ordered Al₀.₇₅In₀.₂₅Te (No. 221) by DFT (PBEsol) → bulk modulus 57 GPa
Al₂PtSr (No. 166) by DFT (PBEsol) → elastic Debye temperature 284.7 K
ordered InGa₀.₅Al₀.₅NP (No. 38) by PBEsol+D3 → formation energy -0.33 eV/atom
Sr₂KNSe (No. 123) by LMBJ (remark: doubtful: the gap is so narrow that the bands may be inverted) → hole mass (harmonic mean over directions) 0.570 m_e